Calculated properties

Crystal	Space group	System	Method	Remark	Result
Mo	Im-3m	free-standing 1.71 nm diameter [110] nanowire, 65 atoms per repeat, 300 K, current along the wire	r2SCAN meta-GGA	not checked against measurements; the k-mesh may miscount a channel	ballistic conductance at E − E_F = -0.2 eV 12.1 G₀; ballistic conductance at E − E_F = -0.1 eV 15.5 G₀; ballistic conductance at E − E_F = +0.1 eV 14.3 G₀; ballistic conductance at E − E_F = +0.2 eV 15.0 G₀
NiCl2(10-14) surface	-	reaction Ni(hfac)* + Cl* → Ni vacancy + NiCl(hfac)(g) at a top Ni atom (originally bonded to 5 Cl), in-plane supercell area: 1.44 nm2	rev-vdW-DF2//r2SCAN+rVV10	not checked against measurements	energy change on desorption of the etch product 2.15 eV
substitutional Cu on the Al sublattice at the Σ5 (310)/[001] STGB in θ-CuAl2	-	on an Al site 2.3 Å from the boundary plane, one antisite atom per 0.91 nm²	r2SCAN meta-GGA	not checked against measurements	E_seg relative to a substitutional site in bulk CuAl2 (negative if bound) -0.19 eV
a-In–Ga–Zn–O with cation ratio In:Ga:Zn = 1:3:6	-	O atom (bonded to 2 Ga and 2 Zn; 3.13 Å from the defect) at an O vacancy (charge 0; the missing O was bonded to 1 Ga and 3 Zn; nearest metals Zn at 2.1 Å, Zn at 2.1 Å, Zn at 2.5 Å, Ga at 2.6 Å and Ga at 3.1 Å)	r2SCAN meta-GGA	not checked against measurements; a learned potential made the glass; with the core hole its sign may differ	initial-state ΔBE(O 1s) vs. the O mean in the defect-free film 0.03 eV; O 1s binding energy shift in the initial-state approximation, relative to the same atom without the defect -0.37 eV
single Ru atom on free-standing graphene with a mono-H-terminated divacancy (4 rim atoms, one H each)	-	-	RPBE on r2SCAN+rVV10 geometries	the same calculation in r2SCAN+rVV10 missed its lab check	transition-state energy relative to the isolated atom, for passage through the sheet -1.60 eV; transition-state energy for passing through the sheet, relative to an adatom on the pristine sheet -0.68 eV
bare GaAs(111)A-(2×2)	-	reaction CBr4(g) → CBr3* + Br* (dissociative adsorption; CBr3 goes to the As atom and Br to the Ga atom) at two bonded surface atoms (bare Ga and bare As), 1.66 nm² simulation cell	HSE06-D3(BJ)//r2SCAN+rVV10	r2SCAN+rVV10 missed its lab check on barriers; its electronic state is in doubt	activation barrier relative to the adsorbed state 0.53 eV; ΔE‡ measured from the infinitely separated reactants -0.27 eV; overall energy barrier (largest rise from any state to a later one) 0.53 eV
amorphous In-Zn oxide (In:Zn = 1:3)	-	O atom (bonded to 1 In and 3 Zn; 3.37 Å from the defect) at an O vacancy (charge +2; the missing O was bonded to 3 In and 1 Zn; nearest metals In at 2.0 Å, In at 2.2 Å, In at 2.6 Å, Zn at 2.8 Å and Zn at 2.9 Å)	r2SCAN meta-GGA	not checked against measurements; a learned potential made the glass; includes a lasting rearrangement of the glass; without the cell's charged background, about 0.2 eV higher per unit of positive charge; with the core hole its sign may differ	initial-state ΔBE(O 1s) vs. the O mean in the defect-free film -0.07 eV; O 1s binding energy shift in the initial-state approximation, relative to the same atom without the defect -0.05 eV
orthorhombic ZrAl	Cmcm	off-stoichiometric, +0.2 at.% Zr	RPBE + dilute-defect thermodynamics	the same calculation in r2SCAN missed its lab check on diffusion in compounds; a lower path may exist	Q_2V,eff (∥ a, 300 °C), E_f,2V + E_m,2V 4.95 eV
the gas-phase dissociative ionization e⁻ + Nb(NtBu)H3 → NbH3⁺ + NtBu + 2 e⁻	-	-	PBE0-D3(BJ)//ωB97X-D3(BJ)	not checked against measurements	minimum energy thermochemically required for the reaction at 0 K 13.84 eV
a-In–Ga–Zn–O with cation ratio In:Ga:Zn = 2:2:1	-	In atom (bonded to 5 O at 2.04 to 2.28 Å), defect-free, melt-quenched sample 4	r2SCAN meta-GGA	such values missed their lab check, which had only other elements; a learned potential made the glass	¹¹⁵In NQCC (C_Q) -218 MHz; asymmetry parameter η of the electric field gradient tensor 0.81
3-hexyne adsorbed on diamond(100)-(2×1), with one H on each dimer atom	-	molecularly adsorbed at 0.99 per nm²	rev-vdW-DF2//r2SCAN+rVV10	not checked against measurements	adsorption energy (negative if bound) -0.45 eV
a-In–Ga–Zn–O with cation ratio In:Ga:Zn = 1:2:1	-	O atom (bonded to 1 In and 2 Ga at 1.81 to 2.13 Å), defect-free, melt-quenched sample 1	r2SCAN meta-GGA	such values missed their lab check; a learned potential made the glass; the sign means little, as η is near 1	¹⁷O QCC (C_Q) 5.33 MHz; asymmetry parameter η of the electric field gradient tensor 0.90
β-Si3N4(0001) with 6.0 OH and 6.0 NH per nm²	-	reaction O-H* + MoCl5 → O-MoCl4* + HCl at a full inhibitor layer of (dimethylamino)trimethylsilane (bound by SiMe3(NMe2) + H* → SiC3H9* + C2H7N; 2.0 per nm²), less one molecule per cell,, 1.50 nm² cell	HSE06-D3(BJ)//r2SCAN+rVV10	not checked against measurements; the slab has a lower form	E(adsorbed products) − E(separated reactants) -1.13 eV; reaction energy to the fully separated products, referenced to the separated reactants -0.91 eV
gas-phase reaction WCl4(NMe2)2 → WCl3(NMe2)2 + Cl	-	-	PBE0-D3(BJ)	-	DH_298 (bond dissociation enthalpy) 246.7 kJ/mol; ΔS of reaction at T = 298 K and p = 1 bar 137 J/(mol K)
the gas-phase reaction BH2OC(CF3)(CHC(CF3)(O)) → BOC(CF3)(CHC(CF3)(O)) + H2	-	-	RPBE//PBE0-D3(BJ)	not checked against measurements	reaction enthalpy Δ_rH at T = 298 K 191.0 kJ/mol
amorphous InGaZnO4	-	Zn atom (neighbours O at 1.91, 1.91 and 2.06 Å; nearest metal Ga at 3.05 Å; 2.19 Å from the defect) at an O vacancy (charge +2; the missing O was bonded to 1 In and 3 Zn; nearest metals Zn at 2.2 Å, In at 2.2 Å, Zn at 2.4 Å, Zn at 2.5 Å and Zn at 3.3 Å)	HSE06 on r2SCAN geometries	such values missed their lab check; a learned potential made the glass	C_Q(⁶⁷Zn) 39.3 MHz; asymmetry parameter η of the electric field gradient tensor 0.82